DFT results

When a thin (001)-oriented layer of TiO2 (ca. 9 Å thick) is calculated with LDA, the electron affinity is 4.18 eV.

We ran PBE+D3(BJ) on the (001) surface of KSbO2 in C2/c (6.9 Å film) and found that its electron affinity is 2.53 eV.